Computed values

compound & case & theory & remark & distance from the attacked Si to the molecule's O [Å] \\
\hline
organosilicate glass (SiCOH) with one methyl group to three Si (modelled as Si30C10O55H30) & reaction Si-CH3 + CH3OH → Si-OCH3 + CH4 of one molecule with one Si-CH3 bond, at one 1.83 Å bond picked for a low product, with the attacked Si bonded to 3 O and 1 C, and the leaving C to 3 H and 1 Si at angles of 110°, 111° and 112° to the bond, in the product & r2SCAN+rVV10 & the glass is a bond-switching model & 1.61 \\
amorphous Si:H at 10 at.% H concentration (cell composition H$_{12}$Si$_{108}$) & reaction Si-H + CH3OH → Si-OCH3 + H2 of one molecule with one Si-H bond, at one 1.5 Å bond picked for a low transition state, with the attacked Si bonded to H at 1.50, Si at 2.35, Si at 2.45 and Si at 2.49 Å, and the leaving H to 1 Si, in the product & r2SCAN+rVV10 & a learned potential made the glass & 1.68 \\